* zinc-blende SiGe in F-43m, cubic, F_{i} defect, an ordered alloy, charge 0, spin 1/2, about Cs symmetry, nucleus: Ge with 1 F at 2.20 Å and 3 Si at 2.36 Å, with the most spin: DD-PBE0 on HSE06 geometries (remark: this charge is never the stable one; the isotropic part lacks core polarization) ⁷³Ge isotropic HF parameter a -71.0 MHz, ⁷³Ge anisotropic hf coupling A_aniso (A∥ = A_iso + 2A_aniso) -13.9 MHz
* rutile GeO2 in P42/mnm, F on O's site next to a vacancy of Ge, charge -2, spin 1/2, about Cs symmetry, nucleus: Ge with 6 O at 1.74 to 1.97 Å, 1.91 Å from the atom with the most spin: HSE06 hybrid DFT (remark: the isotropic part lacks core polarization) ⁷³Ge isotropic HF parameter a 10.3 MHz, ⁷³Ge anisotropic hf coupling A_aniso (A∥ = A_iso + 2A_aniso) 0.34 MHz
* germanium, (Vac_{Ge} + Vac_{Ge}) complex, at the measured lattice, charge -1, spin 1/2, about Cs symmetry, nucleus: Ge with 4 Ge at 2.45 to 2.50 Å, 4.48 Å from the atom with the most spin, mean of 2 alike: r2SCAN on HSE06 geometries (remark: this charge is never the stable one; may be spin-contaminated; the isotropic part lacks core polarization) ⁷³Ge isotropic HF parameter a -6.69 MHz, ⁷³Ge anisotropic hf coupling A_aniso (A∥ = A_iso + 2A_aniso) -0.96 MHz